[r2SCAN] Ba4CCaCu2O9 [No. 38] (remark: Its Cu is formally divalent, but has no moment here. Opposed spins weren't tried, and may lie lower and have a far wider gap, so this state and its values may be false; without LO-TO splitting): ω_max(Γ) = 1434 cm⁻¹